According to PBEsol, a neutral Ta-on-Be antisite in Be2TaVB2 [P-6m2] (24-atom cell, from the pure elements) has a formation energy of 6.79 eV. At the PBE level, a neutral N monovacancy (next to 2 Ta and 4 W) in WTaN<sub>2</sub> [Imm2] (32-atom host supercell, chemical potentials taken from the elemental phases) shows a formation energy of 1.02 eV. According to WC, a neutral Si vacancy (site 1 of 2) in Si3GeO8 [C2] (24-atom cell, from the pure elements) (remark: doubtful: it includes the strain energy of another functional's geometry) has a formation energy of 15.34 eV. At the r2SCAN level, a neutral N monovacancy (site 4 of 8) in Sn<sub>3</sub>GeSi<sub>2</sub>N<sub>8</sub> [Pm] (28-atom host supercell, chemical potentials taken from the elemental phases) (remark: doubtful: it includes the strain energy of another functional's geometry) shows a formation energy of 2.14 eV. At the PET-MAD-S 1.6 (machine-learned potential) level, a neutral Ta monovacancy in Nb<sub>2</sub>TaN<sub>3</sub> [P-6m2] (24-atom host supercell, chemical potentials taken from the elemental phases) shows a formation energy of 3.19 eV. At the MACE-MPA-0 (machine-learned potential) level, a neutral O monovacancy (site 2 of 4) in Mg<sub>4</sub>GeSiO<sub>8</sub> [P3m1] (28-atom host supercell, chemical potentials taken from the elemental phases) shows a formation energy of 6.35 eV. At the PBEsol level, a neutral Te vacancy (site 1 of 2) in Pb8SSe3Te4 [C2/m] (32-atom cell, from the pure elements) shows a formation energy of 2.07 eV. At the vdW-DF2 level, a neutral Ga monovacancy in a sheet of gallium monosulfide (GaS) (in the gallium-rich limit, using a cell of 36 atoms) (remark: doubtful: it includes the strain energy of another functional's geometry) shows a formation energy of 2.95 eV. According to LDA, the neutral O interstitial in NiCo<sub>2</sub>Si<sub>6</sub> [C2/m] (36-atom host supercell, chemical potentials taken from the elemental phases) (remark: doubtful: it includes the strain energy of another functional's geometry) has a formation energy of -1.76 eV. At the optB88-vdW level, neutral interstitial Mo in ordered W<sub>0.25</sub>Mo<sub>0.75</sub>S<sub>2</sub> [Pmm2] (24-atom host supercell, chemical potentials taken from the elemental phases) (remark: doubtful: it includes the strain energy of another functional's geometry) shows a formation energy of 2.59 eV. At the r2SCAN level, the neutral O interstitial in L10 PtPd (in the platinum-rich limit, using a cell of 32 atoms) shows a formation energy of 1.16 eV. At the PBE+D3(BJ) level, a neutral Pt monovacancy in PtSTe [P3m1] (27-atom host supercell, chemical potentials taken from the elemental phases) shows a formation energy of 1.90 eV. According to r2SCAN+rVV10, neutral interstitial Si in β-trisilicon tetranitride [P6<sub>3</sub>/m] (in the silicon-rich limit, using a cell of 28 atoms) (remark: doubtful: it includes the strain energy of another functional's geometry) has a formation energy of 6.67 eV. According to LDA, the neutral F interstitial in antimony selenide iodide (SbSeI) [Pnma] (24-atom host supercell, chemical potentials taken from the elemental phases) (remark: doubtful: it includes the strain energy of another functional's geometry) has a formation energy of -1.69 eV. According to PBE+D3(BJ), a neutral S monovacancy (site 2 of 5) in Sn<sub>2</sub>HfS<sub>5</sub>Se [P3m1] (36-atom host supercell, chemical potentials taken from the elemental phases) (remark: doubtful) has a formation energy of 1.83 eV. At the rev-vdW-DF2 level, a neutral Ge monovacancy in tantalum digermanide (TaGe<sub>2</sub>) [P3<sub>2</sub>12] (in the tantalum-rich limit, using a cell of 27 atoms) (remark: doubtful: it includes the strain energy of another functional's geometry) shows a formation energy of 0.83 eV. According to PET-OMat-S (machine-learned potential), a neutral Ga monovacancy in ordered Ga<sub>0.5</sub>Al<sub>0.5</sub>P [P-4m2] (32-atom host supercell, chemical potentials taken from the elemental phases) has a formation energy of 4.47 eV. According to r2SCAN, neutral antisite Ge on the Zn sublattice in kesterite-type ZnCu<sub>2</sub>GeTe<sub>4</sub> (+0.8% biaxial (001) strain, 40-atom supercell, elemental reference states) (remark: doubtful: it includes the strain energy of another functional's geometry) has a formation energy of 2.05 eV. According to LDA, a neutral Se vacancy in β-GaSe [P63/mmc] (32-atom cell, Se-rich) (remark: doubtful: it includes the strain energy of another functional's geometry) has a formation energy of 3.07 eV. At the rSCAN level, a neutral Se monovacancy in ordered ZnS<sub>0.5</sub>Se<sub>0.5</sub> [C222] (32-atom supercell under +0.75% (110) biaxial strain ({100} of the parent cubic lattice), pure-element chemical potentials) (remark: doubtful: it includes the strain energy of another functional's geometry) shows a formation energy of 4.04 eV. According to PBE+D3(BJ), a neutral Zn-on-Sn antisite (site 2 of 3) in Sn3ZnO4 [P-1] (32-atom cell, from the pure elements) has a formation energy of 0.82 eV. According to LDA, neutral antisite Ge on the Hf sublattice in hafnium germanate (HfGeO<sub>4</sub>) [C2/c] (24-atom host supercell, chemical potentials taken from the elemental phases) (remark: doubtful: it includes the strain energy of another functional's geometry) has a formation energy of 8.13 eV. At the PBE level, a neutral B interstitial in TiMo2Si6 [C222] (36-atom cell, from the pure elements) shows a formation energy of 1.63 eV. At the MACE-MPA-0 (machine-learned potential) level, neutral antisite Sb on the Al sublattice in AlGa<sub>2</sub>P<sub>2</sub>Sb [P3m1] (24-atom host supercell, chemical potentials taken from the elemental phases) shows a formation energy of 2.07 eV.